DFT results

formula	system	theory	remark	result
amorphous Ga-Zn-O with Ga:Zn = 1:5	O atom (bonded to 4 Zn; 3.63 Å from the defect) at interstitial H (charge +1; as a hydroxyl; nearest metals Zn at 2.6 Å, Zn at 2.7 Å, Zn at 2.8 Å, Zn at 3.0 Å and Zn at 3.0 Å)	r2SCAN meta-GGA	such values missed their lab check; a learned potential made the glass; includes a lasting rearrangement of the glass	nuclear quadrupole coupling constant C_Q of ¹⁷O -2.33 MHz; electric-field-gradient (EFG) asymmetry η 0.28
the reaction BC* → B* + C* on Al/Ir-terminated IrAl(110)	-	RPBE//rev-vdW-DF2	not checked against measurements	energy change of the surface reaction, each species adsorbed on its own 0.27 eV
amorphous In-Zn oxide (In:Zn = 1:5)	O atom (bonded to 1 In and 3 Zn; 3.09 Å from the defect) at an O vacancy holding one H (charge +1; as H on metal; the missing O was bonded to 4 Zn; nearest metals Zn at 1.8 Å, Zn at 1.8 Å, Zn at 2.4 Å, Zn at 2.9 Å and Zn at 3.1 Å)	r2SCAN meta-GGA	such values missed their lab check; a learned potential made the glass	nuclear quadrupole coupling constant C_Q of ¹⁷O -2.55 MHz; electric-field-gradient (EFG) asymmetry η 0.76
COH adsorbed on Ir(111)	-	rev-vdW-DF2	-	shortest interfacial C–Ir bond, adsorbate C to surface Ir 2.01 Å; C–O bond length in the adsorbate 1.34 Å; O–H bond length in the adsorbate 0.98 Å
oxygen vacancy in low-density amorphous InGaZnO₄ (4.75 g/cm³)	structure 5, 168 atoms per cell	HSE06 (relaxed in HSE06)	a learned potential made the glass; not checked against measurements; the RPA puts such levels lower in energy	thermodynamic (+2/0) level measured downwards from the conduction band minimum, with the site optimized separately for each charge state 0.25 eV
diamond cubic silicon	interstitial Zn (Znᵢ), most stable configuration of each charge state	r2SCAN meta-GGA	-	(+/0) CTL above the VBM 0.38 eV; rate of change with pressure of ET − EV for the (+1/0) level -5 meV/GPa; pressure coefficient of EC − ε(+1/0) -12 meV/GPa
free-standing ZrO₂ slab (parent phase: cubic Fm-3m, orientation: (110), cation layers: 8)	unpassivated	LDA on r2SCAN+rVV10 geometries	not checked against measurements; the film left that phase as it relaxed, and what it became depends on the search	slab energy in excess of the bulk crystal divided by the total area of both surfaces 1.473 J m⁻²; total energy relative to the bulk m-phase (P21/c) 514.3 meV per cation; magnitude of the vacuum-level step across the film 0.00 eV
rearranged form of α-cristobalite SiO2(101) with NH2, after replacing 3.7 NH2 per nm² by Cl	removal of one surface atom as SiCl4(g), surface unit cell of 1.63 nm²	r2SCAN+rVV10	not checked against measurements; an upper bound; the surface is metastable, as it has a lower form	removal energy at the easiest site found, with any ligands taken from the surface 13.42 eV
In₂O₃ (amorphous)	O atom (neighbours In at 2.23 Å (which has 6 O), In at 2.24 Å (6 O), In at 2.25 Å (6 O)), quenched structure 4, no defects, broadening of 1 eV, energy axis shifted so the ZnO peak matches experiment	r2SCAN with a full core hole	such values missed their lab check; a learned potential made the glass	photon energy at which the O K-edge absorption cross section first reaches 0.25 Mb 530.92 eV; O K-edge XAS intensity-weighted average energy (IWAE, 528–548 eV) 537.60 eV; energy position of peak 1 of 4 in the O K-edge X-ray absorption near-edge structure 532.4 eV; E_peak (O K-edge XAS, 2nd of 4 peaks) 536.1 eV; O K-edge absorption peak energy (3rd of 4 peaks) 538.1 eV; energy position of peak 4 of 4 in the O K-edge X-ray absorption near-edge structure 544.4 eV
AlMe2Cl adsorbed on hydroxylated α-Al2O3(0001), with 5.1 terminal OH and 5.1 bridging OH per nm²	intact molecule, surface coverage 0.73 nm^-2	r2SCAN+rVV10	-	net atoms-in-molecules (Bader) charge on the adsorbate 0.06 e; adsorption-induced vacuum level shift 0.21 eV
β-silicon nitride	interstitial C (Cᵢ), charge -1, spin 1/2, about Cs symmetry, nucleus: N with 3 Si at 1.73 to 1.74 Å, 3.47 Å from the atom with the most spin, mean of 2 alike	DD-PBE0 on HSE06 geometries	-	¹⁴N Fermi contact hyperfine constant 2.57 MHz; dipolar hyperfine coupling T of ¹⁴N (A∥ = A_iso + 2T) 0.31 MHz; e²Qq/h (¹⁴N) -2.28 MHz; spin-up minus spin-down electron count in the atom's Voronoi cell 0.006 electrons
2H-tungsten diselenide	O-H pair (O_Se–Hᵢ), 2H polytype, at the measured lattice, charge +1, atom: Se with 3 W at 2.52 Å and 1 O at 2.86 Å, 2.9 Å from the defect	HSE06 ΔSCF on r2SCAN geometries	such values missed their lab check, which had only other elements	Se 3d core-level shift (CLS) referenced to the ideal bulk crystal 0.45 eV
the reaction CH2CH* → CH2* + CH* on Mo/N-terminated β-Mo2N(001)	-	rev-vdW-DF2	not checked against measurements	energy change of the surface reaction, each species adsorbed on its own -0.53 eV
NH on an amorphous HfO₂ film surface with [OH] = 6.7 nm⁻²	intact molecule, surface coverage 0.84 nm^-2	r2SCAN+rVV10	one small patch, and a learned potential made the glass; a bond of the surface opens	substrate deformation energy E_def,sub 1.55 eV; adsorbate distortion energy 0.02 eV; interaction energy between the distorted adsorbate and distorted surface -3.73 eV; nonlocal dispersion contribution to the adsorption energy -0.14 eV; ΔZPE_ads 0.23 eV; largest harmonic wavenumber of the adsorbed species 3484 cm^-1
e + AlFBr₂ → F + AlBr₂+ + 2e (dissociative ionization, gas phase)	-	B2GP-PLYP-D3(BJ)//ωB97X-D3(BJ)	not checked against measurements	0 K thermochemical threshold energy 14.00 eV
aqueous cleavage of the Si-H bond of Si(SiH3)3-H (a cluster model of silicon) by water (helped by F⁻)	3 additional explicit water molecules, 1 M etchant, associative mechanism	ωB97M-V/SMD//B3LYP-D4	this method missed its lab check	G(reactant complex) − G(separated reactants) at 25 °C 25.4 kJ mol⁻¹; free energy of TS1 with respect to the isolated reactants at 25 °C (Si–O formation with 2 H transfers) 109.8 kJ mol⁻¹; Gibbs energy of the addition intermediate at 25 °C measured from the isolated reactants 98.5 kJ mol⁻¹; Gibbs free energy of TS2 (Si–H bond cleavage with H transfer) relative to the separated reactants at 25 °C 130.6 kJ mol⁻¹; Gibbs free energy of the product complex relative to the separated reactants at 25 °C -17.8 kJ mol⁻¹